Within DFT (r2SCAN), SnSi3O8 (Cmmm) is found to have a bulk modulus B0 of 279 GPa.

ZrRh2Ag (P4/mmm) was studied in hybrid DFT (HSE06), where its theoretical energy band gap equals 0.00 eV.

Within DFT (r2SCAN), Cu2GaAlO4 (P-6m2) is found to have a cell volume per atom of 10.4 Å³/atom.

Within hybrid DFT (HSE06), Fe3GaSn2 (P6/mmm) is found to have a maximum local spin moment of 2.945 Bohr magnetons.

TlHF2 (R-3m) was studied in DFT (PBEsol), where its mh* (harmonic average over directions) equals 3.146 m₀, its shear modulus (VRH average) equals 3.45 GPa, its Hill-averaged Young's modulus equals 9.87 GPa, its elastic tensor component C11 equals 28.22 GPa and its elastic tensor component C12 equals 19.61 GPa.

RbTlPdF3Br (Pm) ((001) plane strained biaxially by -2%) was studied in DFT (r2SCAN), where its εs equals 9.8.

Within evGW@r2SCAN, CsRb2YI6 (R3) is found to have a theoretical smallest direct gap of 6.736 eV.

Within hybrid DFT (HSE06), W3Mn (Cmmm) (remark: doubtful) is found to have a cell volume per atom of 15.7 Å³/atom.

Within DFT (r2SCAN), Ag2InGaO4 (P-3m1) is found to have a heat of formation of -1.28 eV per atom.

Within MACE-MPA-0 (machine-learned potential), Pt7Ni (Fm-3m) (remark: without LO-TO splitting) is found to have a maximum zone-center phonon frequency (no LO-TO splitting) of 198 cm^-1.

Within PET-OMat-S (machine-learned potential), BaAg2Te2 (P-3m1) (remark: doubtful: the cell is unstable against strain in DFT) is found to have an elastic tensor component C11 of 63.86 GPa, an elastic tensor component C12 of 28.19 GPa, an elastic tensor component C13 of 23.17 GPa, an elastic tensor component C33 of 59.63 GPa and an elastic tensor component C44 of -5.47 GPa.

LaPtAuIn (R3m) was studied in DFT (PBEsol), where its cell volume per atom equals 22.4 Å³/atom.

SrCuPtGe2 (I-4m2) was studied in PET-OMat-S (machine-learned potential), where its heat of formation equals -0.56 eV per atom.

Within DFT (PBEsol), NaGeSb (P3m1) is found to have a cell volume per atom of 27.3 Å³/atom.

Within hybrid DFT (HSE06), Ga4BAs5 (R3m) is found to have a theoretical energy band gap of 0.64 eV.

MgZn7S6Se2 (P3m1) (with the lattice vectors of CdZn7S6Se2) was studied in GLLB-SC, where its theoretical smallest direct gap equals 2.731 eV.

Within DFT (PBEsol), Mg4SSe2Te (P-4m2) is found to have a heat of formation of -1.15 eV per atom.

Within PET-OMAD-S (machine-learned potential), Cs2Y2MgZnSe6 (Amm2) is found to have a bulk modulus B0 of 25 GPa.

Sc2Ir3Ga (R-3m) was studied in DFT (PBEsol) (remark: without LO-TO splitting), where its maximum zone-center phonon frequency (no LO-TO splitting) equals 332 cm^-1.

Ba2Pd2SiGe5 (Amm2) (applied [010]–[100] shear of +1.2%) was studied in DFT (r2SCAN), where its electronic density of states near the Fermi level (within about 0.2 eV) equals 0.354 states/eV per atom, its strain-induced change in total energy equals 0.143 meV per atom and its stress in shear equals 0.266 GPa.

MgPtAgIn (F-43m) was studied in DFT (PBEsol), where its frequency of the lowest Γ-point optical mode (negative values denote imaginary frequencies) equals 84.09 cm^-1, its dimensionless electron–phonon coupling λel-ph equals 0.402 and its electron mean free path at room temperature equals 14.12 nm.

Within DFT (PBEsol), Lu2CuAu (Fm-3m) (with the lattice vectors of Y2CuAu) is found to have a mean NN distance of 3.027 angstrom and an average nearest-neighbor distance at the 8-coordinate Lu site of 3.027 angstrom.

Sc2TiAl (Fm-3m) was studied in DFT (r2SCAN) (remark: doubtful), where its shear modulus (VRH average) equals 40.03 GPa, its Hill-averaged Young's modulus equals 101.3 GPa, its elastic tensor component C11 equals 96.76 GPa, its elastic tensor component C12 equals 59.33 GPa, its elastic tensor component C44 equals 66.20 GPa and its polycrystalline Poisson's ratio ν (Hill average) equals 0.265.

Hf3ZrRh2 (P4/mmm) was studied in DFT (PBEsol), where its frequency of the lowest Γ-point optical mode (negative values denote imaginary frequencies) equals 62.09 cm^-1, its e-ph resistivity at room temperature (I ∥ ab) equals 29.13 μΩ·cm, its c-axis ρe-ph at room temperature equals 61.78 μΩ·cm, its dimensionless electron–phonon coupling λel-ph equals 0.549 and its electron mean free path at room temperature equals 4.020 nm.

Within TPSS, HfMo2C2N (P3m1) is found to have a theoretical energy band gap of 0.00 eV.

Within DFT-LDA, Mg2Ga2Se5 (P-3m1) is found to have a cell volume per atom of 22.8 Å³/atom.

Within hybrid DFT (HSE06), GaBiO4 (Cmmm) is found to have a cell volume per atom of 11.6 Å³/atom.

Within PET-OMAD-S+D3(BJ) (machine-learned potential), Cd2HgZn2Te5 (R3m) is found to have a bulk modulus B0 of 48 GPa.

Within OFR2, Mg2HgZnS4 (P3m1) is found to have a cell volume per atom of 22.3 Å³/atom.

Within DFT (PBEsol), HfTiPd2W2 (Imm2) (uniaxial strain ε = +0.75% along [010]) (remark: without LO-TO splitting) is found to have a maximum zone-center phonon frequency (no LO-TO splitting) of 293 cm^-1.

W2Ru3Ag3 (Amm2) was studied in DFT (r2SCAN), where its dimensionless electron–phonon coupling λel-ph equals 0.471 and its electron mean free path at room temperature equals 3.188 nm.

Within PET-OMat-S (machine-learned potential), IrNi (P4/mmm) is found to have a cell volume per atom of 12.7 Å³/atom.